Simulation summary

## amorphous In-Ga oxide (In:Ga = 1:1), In atom (bonded to 4 O and 1 H; to 5 O without the defect; 1.91 Å from the defect) at an O vacancy holding one H (charge -1; as H on metal; the missing O was bonded to 1 In and 3 Ga; nearest metals In at 1.5 Å, Ga at 1.7 Å, Ga at 2.1 Å, Ga at 2.7 Å and Ga at 3.0 Å)
r2SCAN results
remark: such values missed their lab check, which had only other elements; a learned potential made the glass; metals trap two of the electrons, and in HSE06 such forms are almost never as stable as charge +1; includes a lasting rearrangement of the glass
¹¹⁵In quadrupolar coupling constant C_Q: 272 MHz
electric field gradient asymmetry parameter: 0.39

## wurtzite gallium mononitride (P6_3mc), Mg-on-Ga substitution adjacent to a Zn-on-Ga substitution (MgGa–ZnGa), charge 0, spin 1, about Cs symmetry, nucleus: Ga with 4 N at 1.91 to 1.96 Å, 3.88 Å from the atom with the most spin, mean of 2 alike
PBEsol on HSE06 geometries results
remark: probably depends on the cell's size; not a gapped ground state in this method; the isotropic part lacks core polarization
isotropic hyperfine parameter a(⁶⁹Ga): -12.8 MHz
dipolar hyperfine coupling T(⁶⁹Ga) (A∥ = A_iso + 2T): 0.95 MHz

## amorphous oxide with a metal composition of In:Ga:Zn = 2:2:1, O atom (neighbours Ga at 1.83 Å (which has 4 O), Ga at 1.84 Å (4 O), In at 2.27 Å (6 O)), defect-free, melt-quenched sample 8, broadened by 1 eV, energy scale aligned to the experimental peak of ZnO
r2SCAN with a full core hole results
remark: not checked against measurements; a learned potential made the glass
O K-edge absorption cross section at the 1st of 4 peaks: 0.78 Mb
O K-edge XAS peak cross-section (peak 2 of 4): 0.90 Mb
absolute height of the 3rd of 4 oxygen K-edge absorption peaks: 0.87 Mb
O K-edge XAS peak cross-section (peak 4 of 4): 0.43 Mb

## Pd on W's site in amorphous Ni55W45, mean over sites
r2SCAN results
remark: a learned potential made the glass
q_Bader(Pd): -0.63 e
volume assigned to palladium by Bader partitioning of the charge density: 16.1 Å³
local moment on the Pd atom: 0 μ_B
distance from Pd to its nearest neighbor: 2.55 angstrom